Calculated properties

When a Zn atom (bonded to 4 O; 3.38 Å from the defect) at an O vacancy (charge 0; the missing O was bonded to 2 In and 2 Zn; nearest metals Zn at 1.7 Å, In at 2.1 Å, In at 2.1 Å, Zn at 2.7 Å and Zn at 3.3 Å) in amorphous indium zinc oxide with an atomic In:Zn ratio of 1:2 is calculated with DFT (r2SCAN) (remark: such values missed their lab check; a learned potential made the glass; it may ionize in a larger cell), the ⁶⁷Zn NQCC (C_Q) is 14.1 MHz and the EFG tensor asymmetry is 0.76.

We ran LAK on r2SCAN geometries on a Zn atom (bonded to 4 O; 2.44 Å from the defect) at interstitial H (charge -1; as a hydroxyl; nearest metals Zn at 2.4 Å, Zn at 2.4 Å, In at 2.6 Å, Zn at 2.7 Å and In at 2.9 Å) in amorphous indium zinc oxide with an atomic In:Zn ratio of 1:5 (remark: such values missed their lab check; a learned potential made the glass; it may ionize in a larger cell; metals trap two of the electrons, and in HSE06 such forms are almost never as stable as charge +1; the sign means little, as η is near 1) and found that its ⁶⁷Zn NQCC (C_Q) is -18.7 MHz.

We ran HSE06 on r2SCAN geometries on a Zn atom (bonded to 4 O; 2.44 Å from the defect) at interstitial H (charge -1; as a hydroxyl; nearest metals Zn at 2.2 Å, Zn at 2.4 Å, Zn at 2.4 Å, Zn at 2.4 Å and Zn at 2.8 Å) in amorphous gallium zinc oxide with an atomic Ga:Zn ratio of 1:5 (remark: such values missed their lab check; a learned potential made the glass; it may ionize in a larger cell; metals trap two of the electrons, and in HSE06 such forms are almost never as stable as charge +1; includes a lasting rearrangement of the glass) and found that its ⁶⁷Zn NQCC (C_Q) is -12.0 MHz.

When a Zn atom (bonded to 5 O; 3.91 Å from the defect) at interstitial H (charge -1; as H on metal; nearest metals Ga at 1.6 Å, Ga at 2.5 Å, Ga at 2.9 Å, Ga at 3.0 Å and Ga at 3.2 Å) in amorphous gallium zinc oxide with an atomic Ga:Zn ratio of 2:1 is calculated with LAK on r2SCAN geometries (remark: such values missed their lab check; a learned potential made the glass; usually not the lowest form at this charge), the ⁶⁷Zn NQCC (C_Q) is 17.1 MHz.

We ran LAK on r2SCAN geometries on a Zn atom (bonded to 4 O; to 5 O without the defect; 2.35 Å from the defect) at an O vacancy holding one H (charge +1; as H on metal; the missing O was bonded to 2 Ga and 2 Zn; nearest metals Zn at 1.8 Å, Ga at 1.9 Å, Ga at 2.4 Å, Zn at 2.4 Å and Ga at 3.5 Å) in amorphous indium gallium zinc oxide with an atomic ratio of In:Ga:Zn = 1:3:6 (remark: such values missed their lab check; a learned potential made the glass) and found that its ⁶⁷Zn NQCC (C_Q) is -22.1 MHz.

We ran LAK on r2SCAN geometries on a Zn atom (neighbours O at 1.85, 1.85 and 1.91 Å; nearest metal Zn at 2.96 Å; 2.18 Å from the defect) at an O vacancy (charge +2; the missing O was bonded to 1 Ga and 2 Zn; nearest metals Zn at 1.8 Å, Ga at 1.9 Å, Zn at 2.2 Å, Ga at 3.1 Å and Zn at 3.4 Å) in amorphous gallium zinc oxide with an atomic Ga:Zn ratio of 1:2 (remark: such values missed their lab check; a learned potential made the glass; includes a lasting rearrangement of the glass) and found that its ⁶⁷Zn NQCC (C_Q) is 59.1 MHz and its EFG tensor asymmetry is 0.29.

We ran DFT (r2SCAN) on a Zn atom (bonded to 5 O; 2.41 Å from the defect) at an O vacancy (charge +2; the missing O was bonded to 1 In, 2 Ga and 1 Zn; nearest metals Zn at 2.4 Å, Ga at 2.5 Å, In at 2.8 Å, Ga at 2.9 Å and Ga at 3.5 Å) in amorphous indium gallium zinc oxide with an atomic ratio of In:Ga:Zn = 3:2:1 (remark: such values missed their lab check; a learned potential made the glass) and found that its ⁶⁷Zn NQCC (C_Q) is 24.4 MHz and its EFG tensor asymmetry is 0.28.

We ran LAK on r2SCAN geometries on a Zn atom (bonded to 4 O at 1.94 to 2.05 Å) in amorphous gallium zinc oxide with an atomic Ga:Zn ratio of 1:1 (defect-free quenched configuration #5) (remark: such values missed their lab check; a learned potential made the glass) and found that its ⁶⁷Zn NQCC (C_Q) is 7.2 MHz.

When a Zn atom (bonded to 4 O at 1.91 to 2.04 Å) in amorphous In-Ga-Zn oxide (In:Ga:Zn = 1:2:1) (defect-free, quenched sample 6) is calculated with LAK on r2SCAN geometries (remark: such values missed their lab check; a learned potential made the glass), the ⁶⁷Zn NQCC (C_Q) is -15.9 MHz.

We ran r2SCAN with semicore states on a Zn atom (bonded to 4 O at 1.92 to 2.05 Å) in amorphous indium zinc oxide with an atomic In:Zn ratio of 1:3 (defect-free quenched configuration #6) (remark: such values missed their lab check; a learned potential made the glass) and found that its ⁶⁷Zn NQCC (C_Q) is -18.3 MHz.

When a Zn atom (bonded to 4 O; 3.38 Å from the defect) at two interstitial H from a split H2 (charge 0; as one H on metal and a hydroxyl; the metals nearest to either H are In at 1.7 Å, Zn at 2.4 Å, Zn at 2.4 Å, In at 2.8 Å and Zn at 3.4 Å) in reduced-density amorphous InGaZnO4 (ρ = 4.75 g cm⁻³) is calculated with HSE06 on r2SCAN geometries (remark: such values missed their lab check; a learned potential made the glass; the structure isn't a minimum in HSE06), the ⁶⁷Zn NQCC (C_Q) is 28.3 MHz.

We ran HSE06 on r2SCAN geometries on a Zn atom (bonded to 5 O; 3.57 Å from the defect) at an O vacancy holding two H (charge +2; as one H on metal and a hydroxyl; the missing O was bonded to 3 In and 1 Zn; nearest metals In at 2.0 Å, Zn at 2.3 Å, In at 2.4 Å, In at 2.8 Å and Zn at 2.8 Å) in amorphous indium gallium zinc oxide with an atomic ratio of In:Ga:Zn = 2:1:3 (remark: such values missed their lab check; a learned potential made the glass; the sign means little, as η is near 1) and found that its ⁶⁷Zn NQCC (C_Q) is -14.9 MHz.

We ran DFT (r2SCAN) on a Zn atom (bonded to 4 O and 1 H; to 4 O without the defect; 2.05 Å from the defect) at interstitial H (charge -1; as H on metal; nearest metals Zn at 1.7 Å, Ga at 2.0 Å, Zn at 2.0 Å, Ga at 3.1 Å and Zn at 3.2 Å) in amorphous indium gallium zinc oxide with an atomic ratio of In:Ga:Zn = 2:1:2 (remark: such values missed their lab check; a learned potential made the glass; usually not the lowest form at this charge) and found that its ⁶⁷Zn NQCC (C_Q) is 18.8 MHz and its EFG tensor asymmetry is 0.36.

We ran HSE06 on r2SCAN geometries on a Zn atom (bonded to 4 O; 3.55 Å from the defect) at an O vacancy (charge +2; the missing O was bonded to 1 In and 3 Zn; nearest metals Zn at 1.8 Å, Zn at 2.0 Å, Zn at 2.2 Å, In at 2.4 Å and Ga at 3.5 Å) in amorphous In-Ga-Zn oxide (In:Ga:Zn = 1:1:4) (remark: such values missed their lab check; a learned potential made the glass) and found that its ⁶⁷Zn NQCC (C_Q) is 17.5 MHz.